First-principles data

With rev-vdW-DF2//r²SCAN+rVV10, we obtain for the reaction [C6H7N]* + HfCl4 → [C6H7N]·HfCl4 at a full inhibitor layer of aniline (bound by aniline → aniline*; 3.3 per nm²) on amorphous HfO2 with 6.7 × 10¹⁴ F atoms/cm² (supercell area of 1.19 nm²) (remark: not checked against measurements; one patch of a glass that a learned potential made; the slab has a lower form) a reaction energy (from the separated reactants to the adsorbed products) of -0.25 eV and a reaction energy (from the separated reactants to the separated products) of 0.75 eV.